First-principles data

Q: What does PBEsol give for interstitial Cu in B4 ZnO (charge state +1)?
A: The interatomic distance r_Cu–Zn (2nd nearest Zn) is 2.40 Å and the bond-stretching force constant between copper and its 2nd closest zinc atom is 4.3 eV/Å².